compound, space group, case, lab value, theory, remark, result
MgMoF5, C2/c, "Ca incorporated on the Mg sublattice (Ca_{Mg}), sublattice concentration 1/4", -, HSE06 hybrid DFT, not the ground state, calculated widest gap near the Fermi level 3.498 eV; calculated gap between filled and empty levels 3.498 eV; net spin moment of the cell 12 μB; largest spin moment on one atom 1.984 μB
MoBiF6, R-3, "neutral Mo antisite on the Bi site (Mo_{Bi}), calculated in a cell of 32 atoms", -, r2SCAN meta-GGA, -, calculated widest gap near the Fermi level 2.042 eV; calculated gap between filled and empty levels 2.042 eV
Mg2Si2PAs3, C2, -, -, r2SCAN meta-GGA, -, lattice constant a 12.01 Å; lattice constant b 5.888 Å; lattice constant c 5.851 Å
Hf2S, P-3m1, "(11-20) surface, 8.5 Å film", -, HSE06 hybrid DFT, -, density of states within about 0.2 eV of the Fermi level 0.376 states/eV per atom
RhAg7, Fm-3m, "Zn incorporated on the Ag sublattice (Zn_{Ag}) (next to 12 Ag), with 14.3% zinc", -, rev-vdW-DF2, -, density of states within about 0.4 eV of the Fermi level 0.421 states/eV per atom
Ca2AgZn4Ge3, P-4m2, -, -, optB88-vdW, -, density of states within about 0.4 eV of the Fermi level 0.263 states/eV per atom
Co5Ga4Al, P4/mmm, "(101) surface, 11.1 Å film", -, GGA-PBEsol, -, density of states within about 0.2 eV of the Fermi level 0.662 states/eV per atom; spin polarisation near the Fermi level -8.17 %; largest spin moment on one atom 1.326 μB
Sc2NbPt9, P4/mmm, "Ir incorporated on the Pt sublattice (Ir_{Pt}) (site 2 of 4), sublattice concentration 1/18", -, r2SCAN meta-GGA, -, substitution energy 0.78 eV
merenskyite (PdTe2), -, "N incorporated on the Te sublattice (N_{Te}), sublattice concentration 1/18", -, GGA-PBEsol, -, substitution energy 4.04 eV
ordered Mg0.5Zn0.5O, P63mc, "neutral O vacancy (V_{O}) (next to 3 Mg and 1 Zn), calculated in a cell of 32 atoms", Mg0.5Zn0.5O (alloy): band gap 4.5 eV (film), r2SCAN meta-GGA, -, calculated widest gap near the Fermi level 1.665 eV; calculated gap between filled and empty levels 1.665 eV
(110)-oriented TiRuRhAl surface, F-43m, 10.6 Å thick layer, -, PET-OMAD-S (machine-learned potential), -, surface energy 2.47 J/m2
Mg4GaSn3, P4/mmm, -, -, r²SCAN+SOC, doubtful, density of states within about 0.4 eV of the Fermi level 0.414 states/eV per atom